First-principles data

formula & theory & amount of drive-in [nm] & resistance per square [Ω/sq] & profile slope at xj [nm/decade] & electrically active impurity concentration at the surface [10¹⁹ cm⁻³] \\
\hline
34 nm of Si with 4×10²⁰ cm⁻³ As on 5×10¹⁸ cm⁻³ B, after 0.4 s at 1150 °C with 2.3 times the interstitials & VASP (r2SCAN) with the Fermi model & 17.0 & 183 & 2.90 & 15.9 \\